First-principles data

Crystal	Space group	Functional	mh at 3° to [001] [m₀]	b-axis hole effective mass [m₀]
Gd2Cu(SeO3)4	P21/c, no. 14	r2SCAN	4.2	5.1